Computed values

When a neutral vanadium-on-tellurium antisite defect (next to 3 Mo) in MoVTe4 (P-6m2) (supercell of 24 atoms) is calculated with rev-vdW-DF2, the average displacement of first-nearest-neighbor atoms away from the defect site is -0.112 Å and the maximum atomic displacement in the host lattice is 0.116 Å.
When the (101) surface of rutile GeO2 (P42/mnm) (9.7 Å film) is calculated with DFT (PBE), the E_vac − E_VBM is 7.3 eV.